Calculated properties

GGA-PBE gives ordered Sn0.125Si0.375Ge0.5 in Amm2 (sheared by +1.2% between the [100] and [001] axes) a mean distance to the nearest neighbour of 2.449 Å, a shortest distance from Ge to its first shell of neighbours of 2.401 Å and a longest distance from Ge to its first shell of neighbours of 2.612 Å.

GGA-PBE gives cubic BaTiO3 in Pm-3m (on the lattice of PbTiO3) a mean distance to the nearest neighbour of 2.149 Å and a mean distance from the Ba site to its 12 nearest neighbours of 2.806 Å.